Q: What does r²SCAN give for Mg₃Ti₂O₇ (magnesium titanium oxide) (Cmc2₁, no. 36) (at 600 K)?
A: The median mean free path of heat carriers is 7.0 nm, the median group speed of heat-conducting phonon modes is 4.2 km/s and the median relaxation time τ of the heat carriers is 1.8 ps.

Task: estimate the r2SCAN+rVV10 result for HgZn2Te3 (Cc) (at 300 K).
Answer: median mean free path of heat carriers 91 nm, median group speed of heat-conducting phonon modes 1.6 km/s and median relaxation time τ of the heat carriers 49 ps

Q: What does r²SCAN give for Y₃C₄ (yttrium carbide) (P4/mnc, no. 128) (at 600 K)?
A: The median mean free path of heat carriers is 16 nm, the median group speed of heat-conducting phonon modes is 3.4 km/s and the median relaxation time τ of the heat carriers is 4.6 ps.

Q: What does r²SCAN give for AuSiAs (C2, no. 5) (at 300 K)?
A: The median mean free path of heat carriers is 180 nm, the median group speed of heat-conducting phonon modes is 2.1 km/s and the median relaxation time τ of the heat carriers is 82 ps.

Q: What does r²SCAN give for DyPS₄ (I4₁/acd, no. 142) (at 300 K)?
A: The median mean free path of heat carriers is 61 nm, the median group speed of heat-conducting phonon modes is 2.4 km/s and the median relaxation time τ of the heat carriers is 19 ps.

Task: estimate the r²SCAN result for argutite (GeO₂) (at 300 K).
Answer: median mean free path of heat carriers 62 nm, median group speed of heat-conducting phonon modes 4.9 km/s and median relaxation time τ of the heat carriers 12 ps

Q: What does r²SCAN give for Cu₂BeSiSe₄ (I-42m, no. 121) (at 300 K)?
A: The median mean free path of heat carriers is 110 nm, the median group speed of heat-conducting phonon modes is 2.5 km/s and the median relaxation time τ of the heat carriers is 42 ps.

Q: What does r2SCAN+rVV10 give for LaAuTe₂ (lanthanum gold telluride) (Pbcm, no. 57) (at 300 K)?
A: The median mean free path of heat carriers is 15 nm, the median group speed of heat-conducting phonon modes is 1.3 km/s and the median relaxation time τ of the heat carriers is 13 ps.

Q: What does r²SCAN give for Gd₃AlO₆ (gadolinium aluminum oxide) (Cmc2₁, no. 36) (at 300 K)?
A: The median mean free path of heat carriers is 59 nm, the median group speed of heat-conducting phonon modes is 2.8 km/s and the median relaxation time τ of the heat carriers is 18 ps.

Q: What does r²SCAN give for KBS₂O₈ (P4/ncc, no. 130) (at 300 K)?
A: The median mean free path of heat carriers is 8.7 nm, the median group speed of heat-conducting phonon modes is 2.7 km/s and the median relaxation time τ of the heat carriers is 3.2 ps.

Task: estimate the r²SCAN result for CuGeON (Pmc21) (at 300 K).
Answer: median mean free path of heat carriers 81 nm, median group speed of heat-conducting phonon modes 2.9 km/s and median relaxation time τ of the heat carriers 24 ps

Task: estimate the r2SCAN+U+rVV10 result for FeCl₃ (iron chloride) (P312, no. 149) (at 600 K).
Answer: median mean free path of heat carriers 11 nm, median group speed of heat-conducting phonon modes 2.3 km/s and median relaxation time τ of the heat carriers 3.9 ps

Q: What does r2SCAN+rVV10 give for CuZn₂GaTe₄ (copper zinc gallium telluride) (I-42m, no. 121) (at 300 K)?
A: The median mean free path of heat carriers is 190 nm, the median group speed of heat-conducting phonon modes is 2.1 km/s and the median relaxation time τ of the heat carriers is 92 ps.

Task: estimate the r2SCAN+U result for γ-Co₂SiO₄ (at 600 K).
Answer: median mean free path of heat carriers 29 nm, median group speed of heat-conducting phonon modes 4.0 km/s and median relaxation time τ of the heat carriers 6.1 ps

Q: What does r²SCAN give for teepleite (Na₂[B(OH)₄]Cl) (at 300 K)?
A: The median mean free path of heat carriers is 8.6 nm, the median group speed of heat-conducting phonon modes is 2.7 km/s and the median relaxation time τ of the heat carriers is 3.0 ps.

Task: estimate the r2SCAN+U result for ZnNi2O4 (I41/a) (at 600 K).
Answer: median mean free path of heat carriers 42 nm, median group speed of heat-conducting phonon modes 3.6 km/s and median relaxation time τ of the heat carriers 9.7 ps

Q: What does r²SCAN give for AgAuGa₂O₄ (silver gold gallium oxide) (P-6m2, no. 187) (at 300 K)?
A: The median mean free path of heat carriers is 49 nm, the median group speed of heat-conducting phonon modes is 2.9 km/s and the median relaxation time τ of the heat carriers is 18 ps.

Task: estimate the r2SCAN+rVV10 result for Ba₂Sr₂P₂O (I4/mmm, no. 139) (at 300 K).
Answer: median mean free path of heat carriers 16 nm, median group speed of heat-conducting phonon modes 2.3 km/s and median relaxation time τ of the heat carriers 7.0 ps

Q: What does r²SCAN give for Mg₂AlO₂(BO₃) (Pbam, no. 55) (at 300 K)?
A: The median mean free path of heat carriers is 32 nm, the median group speed of heat-conducting phonon modes is 5.4 km/s and the median relaxation time τ of the heat carriers is 5.2 ps.

Q: What does r2SCAN+rVV10 give for CaY2Te4 (P2/m) (at 600 K)?
A: The median mean free path of heat carriers is 12 nm, the median group speed of heat-conducting phonon modes is 1.6 km/s and the median relaxation time τ of the heat carriers is 8.5 ps.

Task: estimate the r2SCAN+rVV10 result for Rb4La3CeSe8 (R-3m) (at 300 K).
Answer: median mean free path of heat carriers 18 nm, median group speed of heat-conducting phonon modes 1.7 km/s and median relaxation time τ of the heat carriers 9.5 ps

Task: estimate the r²SCAN result for CaMg(TeO₃)₂ (C2/c, no. 15) (at 300 K).
Answer: median mean free path of heat carriers 5.2 nm, median group speed of heat-conducting phonon modes 1.8 km/s and median relaxation time τ of the heat carriers 3.3 ps

Task: estimate the r²SCAN result for SrMg(SO4)2 (R-3) (at 600 K).
Answer: median mean free path of heat carriers 2.9 nm, median group speed of heat-conducting phonon modes 2.7 km/s and median relaxation time τ of the heat carriers 1.0 ps

Q: What does r2SCAN+U give for SrFeP₂O₇ (P2₁/c, no. 14) (at 600 K)?
A: The median mean free path of heat carriers is 9.1 nm, the median group speed of heat-conducting phonon modes is 2.8 km/s and the median relaxation time τ of the heat carriers is 3.0 ps.

Task: estimate the r²SCAN result for AuAlCr₄S₈ (gold aluminum chromium sulfide) (F-43m, no. 216) (at 600 K).
Answer: median mean free path of heat carriers 7.5 nm, median group speed of heat-conducting phonon modes 2.4 km/s and median relaxation time τ of the heat carriers 4.1 ps

Q: What does r²SCAN give for YVO₄ (yttrium vanadium oxide) (I4₁/amd, no. 141) (at 300 K)?
A: The median mean free path of heat carriers is 24 nm, the median group speed of heat-conducting phonon modes is 3.4 km/s and the median relaxation time τ of the heat carriers is 6.5 ps.

Task: estimate the r²SCAN result for kyawthuite (BiSbO4) (C2/c) (at 300 K).
Answer: median mean free path of heat carriers 40 nm, median group speed of heat-conducting phonon modes 2.4 km/s and median relaxation time τ of the heat carriers 16 ps

Task: estimate the r²SCAN result for B-type Y₂O₃ (at 600 K).
Answer: median mean free path of heat carriers 11 nm, median group speed of heat-conducting phonon modes 3.5 km/s and median relaxation time τ of the heat carriers 2.9 ps

Task: estimate the r2SCAN+U result for SrZnMnF₆ (strontium zinc manganese fluoride) (P312, no. 149) (at 300 K).
Answer: median mean free path of heat carriers 15 nm, median group speed of heat-conducting phonon modes 2.4 km/s and median relaxation time τ of the heat carriers 5.7 ps

Q: What does r²SCAN give for BaBiO₂Cl (Cmcm, no. 63) (at 600 K)?
A: The median mean free path of heat carriers is 9.0 nm, the median group speed of heat-conducting phonon modes is 1.8 km/s and the median relaxation time τ of the heat carriers is 5.7 ps.

Q: What does r²SCAN give for Cd2P3Cl (C2/c) (at 300 K)?
A: The median mean free path of heat carriers is 27 nm, the median group speed of heat-conducting phonon modes is 1.9 km/s and the median relaxation time τ of the heat carriers is 13 ps.

Q: What does r²SCAN give for Cu₂MgCr₄S₈ (copper magnesium chromium sulfide) (R-3m, no. 166) (at 300 K)?
A: The median mean free path of heat carriers is 26 nm, the median group speed of heat-conducting phonon modes is 3.3 km/s and the median relaxation time τ of the heat carriers is 6.7 ps.